formula & symmetry & case & theory & calculated minimum direct energy gap [eV] \\
\hline
HfTiO4 & I-4m2 & (100) surface, 7.8 Å film & HSE06 & 5.027 \\